Q: What does r²SCAN give for tetragonal Rb2HgPdF6 (P4/mbm)?
A: The maximum local moment m_max is 1.25 μB, the J_s is 0.00 T and the energy gain of the FM state over the most stable alternative spin configuration is -270 meV per magnetic atom.

Task: estimate the GGA-PBE result for tetragonal SrOs4B4 (P4_2/n).
Answer: formation enthalpy -0.23 eV atom⁻¹

Q: What does r²SCAN give for hexagonal LaAc2Al3 (P6_3/mmc)?
A: The computed energy band gap is 0.00 eV.

Task: estimate the r²SCAN result for rhombohedral Ca4VO5 (R-3m).
Answer: net magnetization 0.00 μ_B/atom